r²SCAN gives P substituting for the Si atom at a dangling-bond site (three Si back bonds) near the Al2O3/Si(001) interface (0.6 Å into the Si from interface 2, the lower (001) face of Si against Al2O3) (remark: one site in one model; not checked against measurements) a passivation reaction energy (negative if exothermic) exchanging atoms with black P and Si (Fermi level at mid-gap of Si) of -1.44 eV.